First-principles data

According to HSE06 on r2SCAN geometries, InGaZnO4 (R3m) with Sc on 11.1% of the In sites (1.4×10²¹ cm⁻³) (crystal with Ga and Zn in separate layers, periodic array of neutral dopants, at the undoped r2SCAN lattice, no spin-orbit coupling) (remark: not checked against measurements) has a scattering potential of the dopant for conduction electrons (product of cell volume and r.m.s. matrix element, wave vector change 0.73 Å⁻¹, 1.51 eV from the band edge) of 45 eV Å³.

At the TASK on r2SCAN geometries level, ZnO (P63mc) with Ce on 2.08% of the Zn sites (8.8×10²⁰ cm⁻³) (periodic array of neutral dopants, at the undoped r2SCAN lattice, site symmetry m, no spin-orbit coupling) (remark: not checked against measurements; another form is close in energy, and other methods may prefer it; the relaxation didn't fully converge) shows a scattering potential of the dopant for conduction electrons (product of cell volume and r.m.s. matrix element, wave vector change 0.60 Å⁻¹, 1.05 eV from the band edge) of 49 eV Å³.

At the DFT (r2SCAN) level, MgZnO<sub>2</sub>(Pmc21):Al_Zn 6.25%, 1.3×10²¹ cm⁻³ (atomically ordered alloy, neutral dopants on a regular lattice, r2SCAN cell of the dopant-free crystal, SOC off) (remark: not checked against measurements) shows a scattering potential of the dopant for conduction electrons (product of cell volume and r.m.s. matrix element, wave vector change 0.74 Å⁻¹, 1.26 eV from the band edge) of 15 eV Å³.

At the TASK on r2SCAN geometries level, Sr-doped InGaZnO<sub>4</sub> (R3m, 11.1% of Zn sites substituted, 1.4×10²¹ cm⁻³) (crystalline, separate Ga and Zn layers, periodic dopants (q = 0), undoped r2SCAN cell, w/o SOC) (remark: not checked against measurements) shows a scattering potential of the dopant for conduction electrons (product of cell volume and r.m.s. matrix element, wave vector change 0.73 Å⁻¹, 1.51 eV from the band edge) of 29 eV Å³.

According to DFT (r2SCAN), Al_Cd-doped wurtzite CdS (P63mc, 1.39% of Cd sites, 2.8×10²⁰ cm⁻³) (neutral dopant repeated periodically, cell clamped at the dopant-free r2SCAN+rVV10 lattice, SO coupling ignored) (remark: not checked against measurements) has a scattering potential of the dopant for conduction electrons (product of cell volume and r.m.s. matrix element, wave vector change 0.31 Å⁻¹, 0.46 eV from the band edge) of 100 eV Å³.

At the HSE06 on r2SCAN geometries level, GaP (F-43m) with Se on 6.25% of the P sites (1.5×10²¹ cm⁻³) (periodic array of neutral dopants, at the undoped r2SCAN lattice, no spin-orbit coupling) (remark: not checked against measurements) shows a scattering potential of the dopant for conduction electrons (product of cell volume and r.m.s. matrix element, wave vector change 1.15 Å⁻¹, 0.03 eV from the band edge) of 93 eV Å³.

According to LAK on r2SCAN geometries, Ga_Mg-doped MgZnO<sub>2</sub> (Pmc2_1, 3.12% of Mg sites, 6.6×10^20 cm^-3) (atomically ordered alloy, neutral dopants on a regular lattice, r2SCAN cell of the dopant-free crystal, SOC off) (remark: not checked against measurements) has a scattering potential of the dopant for conduction electrons (product of cell volume and r.m.s. matrix element, wave vector change 0.56 Å⁻¹, 0.78 eV from the band edge) of 110 eV Å³.

At the LAK on r2SCAN geometries level, heavily doped GaSb (F-43m) with 1.56% substitution of Ga by Sn ([Sn] = 2.7×10²⁰ cm⁻³) (neutral dopant repeated periodically, cell clamped at the dopant-free r2SCAN+rVV10 lattice, SO coupling ignored) (remark: not checked against measurements) shows a scattering potential of the dopant for conduction electrons (product of cell volume and r.m.s. matrix element, wave vector change 0.89 Å⁻¹, 0.18 eV from the band edge) of 58 eV Å³.

At the HSE06 on r2SCAN geometries level, MgZnO2 (Pmc21) with In on 12.5% of the Mg sites (2.6×10²¹ cm⁻³) (ordered alloy, periodic array of neutral dopants, at the undoped r2SCAN lattice, no spin-orbit coupling) (remark: not checked against measurements) shows a scattering potential of the dopant for conduction electrons (product of cell volume and r.m.s. matrix element, wave vector change 0.96 Å⁻¹, 1.88 eV from the band edge) of 160 eV Å³.